Calculated properties

- Ru2ThGeSi (No. 107): DFT (r2SCAN) absorptive part of the interband relative permittivity at 0.5 eV 24, absorptive part of the interband relative permittivity at 0.75 eV 17, absorptive part of the interband relative permittivity at 1 eV 13, absorptive part of the interband relative permittivity at 1.25 eV 12, absorptive part of the interband relative permittivity at 1.5 eV 12, absorptive part of the interband relative permittivity at 2 eV 17
- ZnPd2Ca (No. 166): DFT (r2SCAN) Drude plasma frequency 5.85 eV, RMS Fermi velocity 8.37 ×10⁵ m/s, electrical resistivity times electron MFP 12.8 ×10⁻¹⁶ Ω m², plasma frequency along the direction where it is lowest 4.46 eV, max. plasma freq. 6.43 eV, best-axis ρλ 10.6 ×10⁻¹⁶ Ω m²